First-principles data

1. Mo(110) surface with a 1/2 ML (2×1) oxygen overlayer in threefold sites, surface Mo atom (bonded to 2 O and 10 Mo, and to I of the adsorbate; 1.0 Å below the adsorbate-free surface's top heavy atom; one of 2 alike) beside reacted SiH2I2 (split into SiH2 (on O) and 2 × I (on Mo)), coverage 0.89 per nm²: PBEsol ΔSCF on r2SCAN+rVV10 geometries (remark: its lab check passed, but had no case like this; other products may be lower) BE(Mo 3d5/2) relative to the Fermi edge with single-line experimental calibration 228.20 eV, Mo 3d5/2 relative binding energy (substrate line set to zero) 0.31 eV